Simulation summary

A Zn atom (bonded to 4 O at 1.84 to 2.09 Å) in a-Ga-Zn-O (cation ratio Ga:Zn = 2:1) (melt-quench model no. 6, without defects) was studied in LAK on r2SCAN geometries (remark: such values missed their lab check; a learned potential made the glass; the sign means little, as η is near 1), where its ⁶⁷Zn C_Q equals 29.0 MHz.
Within r2SCAN with semicore states, a Zn atom (bonded to 4 O at 1.93 to 2.09 Å) in amorphous Ga-Zn oxide (Ga:Zn = 5:1) (defect-free, quenched sample 7) (remark: such values missed their lab check; a learned potential made the glass) is found to have a ⁶⁷Zn C_Q of 23.8 MHz.
Within LAK on r2SCAN geometries, a Zn atom (with a share of the trapped electrons; neighbours O at 1.87, 2.04 and 2.07 Å; nearest metal Zn at 2.41 Å; 1.91 Å from the defect) at an O vacancy with one H 2.9 Å away (charge -1; as H on metal; the missing O was bonded to 1 In and 3 Zn; the metals nearest to the vacant site are Zn at 1.5 Å, Zn at 1.6 Å, Zn at 1.9 Å, In at 2.7 Å and In at 2.9 Å) in a-In-Zn-O (cation ratio In:Zn = 1:2) (remark: such values missed their lab check; a learned potential made the glass; metals trap two of the electrons, and in HSE06 such forms are almost never as stable as charge +1) is found to have a ⁶⁷Zn C_Q of -24.9 MHz and a quadrupolar asymmetry parameter η<sub>Q</sub> of 0.64.
Within LAK on r2SCAN geometries, a Zn atom (bonded to 4 O at 1.96 to 2.04 Å) in amorphous Ga-Zn oxide (Ga:Zn = 1:5) (defect-free, quenched sample 7) (remark: such values missed their lab check; a learned potential made the glass) is found to have a ⁶⁷Zn C_Q of 16.7 MHz.
Within LAK on r2SCAN geometries, a Zn atom (bonded to 4 O; 3.73 Å from the defect) at an O vacancy with one H 2.2 Å away (charge -1; as H on metal; the missing O was bonded to 3 Ga; the metals nearest to the vacant site are Ga at 1.6 Å, Ga at 1.6 Å, Ga at 2.5 Å, Ga at 3.2 Å and Ga at 3.3 Å) in amorphous InGaZnO_x (In/Ga/Zn molar ratio 1/3/2) (remark: such values missed their lab check; a learned potential made the glass; metals trap two of the electrons, and in HSE06 such forms are almost never as stable as charge +1) is found to have a ⁶⁷Zn C_Q of -8.1 MHz.
Within LAK on r2SCAN geometries, a Zn atom (bonded to 4 O; 3.56 Å from the defect) at an O vacancy (charge 0; the missing O was bonded to 2 In, 1 Ga and 1 Zn; nearest metals Zn at 1.7 Å, Ga at 1.7 Å, In at 2.4 Å, In at 2.4 Å and Ga at 3.3 Å) in amorphous In-Ga-Zn oxide (In:Ga:Zn = 4:1:1) (remark: such values missed their lab check; a learned potential made the glass) is found to have a ⁶⁷Zn C_Q of -14.4 MHz.
A Zn atom (bonded to 4 O at 1.93 to 2.11 Å) in amorphous InGaZnO_x (In/Ga/Zn molar ratio 3/2/1) (melt-quench model no. 3, without defects) was studied in r2SCAN with semicore states (remark: such values missed their lab check; a learned potential made the glass), where its ⁶⁷Zn C_Q equals 21.3 MHz.
A Zn atom (bonded to 4 O; 3.60 Å from the defect) at interstitial H (charge -1; as H on metal; nearest metals Zn at 1.7 Å, In at 1.9 Å, Zn at 2.2 Å, Zn at 3.3 Å and In at 3.5 Å) in amorphous InGaZnO_x (In/Ga/Zn molar ratio 5/1/6) was studied in r2SCAN meta-GGA (remark: such values missed their lab check; a learned potential made the glass; usually not the lowest form at this charge), where its ⁶⁷Zn C_Q equals 26.0 MHz and its quadrupolar asymmetry parameter η<sub>Q</sub> equals 0.63.
Within r2SCAN meta-GGA, a Zn atom (bonded to 4 O; 3.52 Å from the defect) at an O vacancy (charge 0; the missing O was bonded to 1 In and 2 Zn; nearest metals Zn at 1.4 Å, Zn at 1.7 Å, In at 1.9 Å, Zn at 3.4 Å and Zn at 3.5 Å) in amorphous In-Zn oxide (In:Zn = 1:1) (remark: such values missed their lab check; a learned potential made the glass) is found to have a ⁶⁷Zn C_Q of 24.2 MHz and a quadrupolar asymmetry parameter η<sub>Q</sub> of 0.72.
A Zn atom (bonded to 4 O; to 5 O without the defect; 2.90 Å from the defect) at interstitial H (charge -1; as H on metal; nearest metals Zn at 1.6 Å, Ga at 1.8 Å, Zn at 2.9 Å, Ga at 3.0 Å and Ga at 3.3 Å) in amorphous InGaZnO_x (In/Ga/Zn molar ratio 1/1/2) was studied in r2SCAN meta-GGA (remark: such values missed their lab check; a learned potential made the glass; usually not the lowest form at this charge; includes a lasting rearrangement of the glass), where its ⁶⁷Zn C_Q equals -23.3 MHz and its quadrupolar asymmetry parameter η<sub>Q</sub> equals 0.61.
Within LAK on r2SCAN geometries, a Zn atom (bonded to 4 O at 1.92 to 2.05 Å) in melt-quenched amorphous InGaZnO<sub>4</sub> (quench rate 3 K/ps) (melt-quench model no. 6, without defects) (remark: such values missed their lab check; a learned potential made the glass) is found to have a ⁶⁷Zn C_Q of 36.7 MHz.
Within LAK on r2SCAN geometries, a Zn atom (bonded to 4 O; to 5 O without the defect; 2.53 Å from the defect) at an O vacancy with one H 3.4 Å away (charge -1; as H on metal; the missing O was bonded to 2 In, 1 Ga and 1 Zn; the metals nearest to the vacant site are In at 1.9 Å, In at 1.9 Å, In at 2.5 Å, Zn at 2.5 Å and Ga at 3.3 Å) in amorphous InGaZnO_x (In/Ga/Zn molar ratio 3/1/1) (remark: such values missed their lab check; a learned potential made the glass; metals trap two of the electrons, and in HSE06 such forms are almost never as stable as charge +1) is found to have a ⁶⁷Zn C_Q of 34.6 MHz.
Within HSE06 on r2SCAN geometries, a Zn atom (bonded to 4 O; 3.47 Å from the defect) (the lower in coupling of 2 such) at an O vacancy holding one H (charge -1; as H on metal; the missing O was bonded to 1 Ga and 3 Zn; nearest metals Zn at 1.5 Å, Ga at 1.7 Å, Zn at 2.0 Å, Zn at 2.3 Å and Ga at 3.5 Å) in amorphous InGaZnO_x (In/Ga/Zn molar ratio 1/3/6) (remark: such values missed their lab check; a learned potential made the glass; metals trap two of the electrons, and in HSE06 such forms are almost never as stable as charge +1) is found to have a ⁶⁷Zn C_Q of 16.3 MHz.
Within r2SCAN meta-GGA, a Zn atom (bonded to 4 O; 2.51 Å from the defect) at an O vacancy holding one H (charge +1; as H on metal; the missing O was bonded to 1 In and 3 Zn; nearest metals Zn at 1.8 Å, In at 2.1 Å, Zn at 2.5 Å, Zn at 2.6 Å and Zn at 2.9 Å) in a-In-Zn-O (cation ratio In:Zn = 1:3) (remark: such values missed their lab check; a learned potential made the glass; the sign means little, as η is near 1) is found to have a ⁶⁷Zn C_Q of 26.6 MHz and a quadrupolar asymmetry parameter η<sub>Q</sub> of 0.96.
Within r2SCAN meta-GGA, a Zn atom (bonded to 4 O; 3.51 Å from the defect) at an O vacancy holding one H (charge -1; as H on metal; the missing O was bonded to 3 In; nearest metals In at 1.7 Å, In at 1.9 Å, In at 2.2 Å, In at 3.3 Å and In at 3.7 Å) in amorphous In-Zn oxide (In:Zn = 2:1) (remark: such values missed their lab check; a learned potential made the glass; it may ionize in a larger cell; metals trap two of the electrons, and in HSE06 such forms are almost never as stable as charge +1) is found to have a ⁶⁷Zn C_Q of 19.2 MHz and a quadrupolar asymmetry parameter η<sub>Q</sub> of 0.73.
Within HSE06 on r2SCAN geometries, a Zn atom (bonded to 5 O; 3.77 Å from the defect) at an O vacancy (charge 0; the missing O was bonded to 3 In; nearest metals In at 1.8 Å, In at 1.9 Å, In at 2.2 Å, Zn at 3.4 Å and Zn at 3.5 Å) in amorphous In-Zn oxide (In:Zn = 5:1) (remark: such values missed their lab check; a learned potential made the glass; it may ionize in a larger cell; includes a lasting rearrangement of the glass) is found to have a ⁶⁷Zn C_Q of -21.6 MHz.